DFT results

half-Heusler TiFeSb (110), TiFeSb termination above TiFeSb by r²SCAN -> outer atoms move out from slab middle (Ti) -0.15 Å, outer atoms move out from slab middle (Fe) 0.01 Å, outer atoms move out from slab middle (Sb) 0.10 Å